Sr3Cu2Si4 (C2/m)
functional: DFT (r2SCAN)
mean net atomic charge of Sr from Bader analysis: 1.38 e
mean net atomic charge of Cu from Bader analysis: -0.57 e
mean net atomic charge of Si from Bader analysis: -0.75 e

Sc5Sb3 (P6_3/mcm, no. 193)
functional: DFT (r2SCAN)
computed band gap: 0.00 eV

Sc2CF2 (R-3m, no. 166)
functional: r2SCAN+rVV10
me* in the ab plane: 0.51 mₑ
conduction-band effective mass along c: 4.2 mₑ

Ti4CoSn (P4/mcc, no. 124)
functional: DFT (r2SCAN)
average Bader volume of Ti: 14.0 Å³
average Bader volume of Co: 20.3 Å³
average Bader volume of Sn: 26.3 Å³

PdPtBi4 (P2_1/c, no. 14)
functional: r2SCAN+rVV10
average Bader volume of Pd: 20.9 Å³
average Bader volume of Pt: 24.0 Å³
average Bader volume of Bi: 27.0 Å³

CuAuAl (Ama2)
functional: DFT (r2SCAN)
heat of formation: -0.29 eV/atom

NdZnSbO (P4/nmm, no. 129)
functional: DFT (r2SCAN)
electron effective mass: 0.20 mₑ

Fe2NiCuN (P4/mmm, no. 123)
functional: DFT (r2SCAN)
ε2 at 3 eV excluding the intraband (Drude) term: 12
ε2 at 5 eV excluding the intraband (Drude) term: 9.2

Y6Sb2As3Te (C2/m, no. 12)
functional: r2SCAN+rVV10
elastic constant C46: -9.8 GPa

YPd2Zn10 (Fmmm, no. 69)
functional: DFT (r2SCAN)
electric field gradient (EFG) Vzz at yttrium nuclei: -4.29 ×10²¹ V/m²
η of the EFG at Y: 0.51
electric field gradient (EFG) Vzz at palladium nuclei: -6.23 ×10²¹ V/m²
η of the EFG at Pd: 0.73
magnitude of e²qQ/h at the Pd site: 99.5 MHz
highest nuclear quadrupole resonance frequency of palladium: 27.5 MHz

SrMg2Au (Cmcm, no. 63)
functional: DFT (r2SCAN)
ε1 at 633 nm: -6.5
imaginary dielectric function ε2(633 nm): 12

La3CoTe (P63/m)
functional: r2SCAN+rVV10
mean net atomic charge of La from Bader analysis: 0.90 e
mean net atomic charge of Co from Bader analysis: -1.13 e
mean net atomic charge of Te from Bader analysis: -1.57 e